Simulation summary

Calculations on ordered W0.5Mo0.5S3 [P4/mmm, no. 123] with revTPSS yield a calculated electronic band gap of 0.00 eV.